{"compound": "Sn2HfMg", "space_group": "R-3m", "method": "DFT (r2SCAN)", "occupation n_5d per Hf atom": 3.1, "normalized first moment of the occupied Hf 5d projected density of states about E_F [eV]": -2.01, "occupation n_5s per Sn atom": 1.5, "normalized first moment of the occupied Sn 5s projected density of states about E_F [eV]": -7.52, "occupation n_5p per Sn atom": 3.0, "normalized first moment of the occupied Sn 5p projected density of states about E_F [eV]": -3.33}
{"compound": "PtNi2Si", "space_group": "Fmmm", "method": "DFT (r2SCAN)", "stiffness matrix element C11 [GPa]": 295, "stiffness matrix element C12 [GPa]": 180, "stiffness matrix element C13 [GPa]": 190, "stiffness matrix element C22 [GPa]": 340, "stiffness matrix element C23 [GPa]": 191, "stiffness matrix element C33 [GPa]": 308}
{"compound": "Sr8P5Br", "space_group": "I-4", "method": "DFT (r2SCAN)", "r²SCAN bandgap excluding SOC [eV]": 1.93}
{"compound": "HfRhPdPt", "space_group": "Pmmm", "method": "DFT (r2SCAN)", "imaginary part of the dielectric constant due to interband transitions at 3 eV": 27, "imaginary part of the dielectric constant due to interband transitions at 5 eV": 10}
{"compound": "LaBrCl2", "space_group": "P21/m", "method": "r2SCAN+rVV10", "hole effective mass along a direction 11° from [101] [m₀]": 1.4, "hole mass along the b-axis [m₀]": 2.1, "hole effective mass along a direction 8° from [10−1] [m₀]": 12}
{"compound": "Mg2Ge3O8", "space_group": "C2/m", "method": "DFT (r2SCAN)", "shear modulus [GPa]": 64.7, "Young's modulus (Y) [GPa]": 171, "Poisson coefficient": 0.32, "density [g/cm^3]": 4.88, "bulk modulus [GPa]": 158, "universal elastic anisotropy index": 4.1}
{"compound": "Ir6NiFe5", "space_group": "Cmmm", "method": "DFT (r2SCAN)", "Fermi-level density of states g(E_F) in the presence of SOC [per eV per atom]": 0.29, "cohesive energy per atom with spin-orbit coupling (SOC) [eV/atom]": 5.64}
{"compound": "Sn3Pd2IrY3", "space_group": "P-62m", "system": "193Ir Mössbauer resonance", "method": "DFT (r2SCAN)", "isomeric shift of iridium referred to Ir metal [mm/s]": 0.15}
{"compound": "ordered Ca2In0.5Al0.5", "space_group": "C2/c", "method": "DFT (r2SCAN)", "ρλ figure of merit along the worst transport axis [×10⁻¹⁶ Ω m²]": 303}
{"compound": "ordered Bi2Te2.5S0.5", "space_group": "Cm", "method": "r2SCAN+rVV10", "hole mass along the b-axis [m₀]": 0.15, "m_h at 20° to the (001) plane normal [m₀]": 0.26, "hole effective mass along a direction 2° from [10−1] [m₀]": 0.65}
{"compound": "BiBO3", "space_group": "Pna21", "method": "r2SCAN shifted to the HSE06 gap + spin-orbit coupling", "real part of the refractive index for E ∥ a at 589 nm": 2.14, "refractive index n along [010] at λ = 589 nm": 2.24, "index of refraction along c at a wavelength of 589 nm": 2.27}
{"compound": "Pt2IrTi", "space_group": "P4/mmm", "method": "DFT (r2SCAN)", "occupation n_3d per Ti atom": 2.8, "normalized first moment of the occupied Ti 3d projected density of states about E_F [eV]": -3.14, "occupation n_5d per Ir atom": 8.0, "normalized first moment of the occupied Ir 5d projected density of states about E_F [eV]": -3.25, "occupation n_5d per Pt atom": 8.9, "normalized first moment of the occupied Pt 5d projected density of states about E_F [eV]": -4.26}